First-principles data

Hf(NH)I4 adsorbed on Hf/N-terminated HfN(100) was studied in rev-vdW-DF2 (remark: the program warned about an electronic state), where its minimum bond length from adsorbed-species hafnium to surface nitrogen equals 2.34 angstrom, its minimum Hf-Hf bond length between adsorbate and surface equals 3.20 angstrom, its minimum bond length from adsorbed-species iodine to surface hafnium equals 2.91 angstrom, its minimum bond length from adsorbed-species nitrogen to surface hafnium equals 2.08 angstrom, its longest hafnium-iodine bond length in the adsorbate equals 3.12 angstrom and its Hf–N bond distance in the adsorbate equals 1.98 angstrom.
Within vdW-DF2, Hf(OiPr)4 adsorbed on bare TiN(100) (molecular adsorption, coverage 0.56 nm⁻²) is found to have a min. d(Hf–N), adsorbate Hf to surface N of 2.01 angstrom.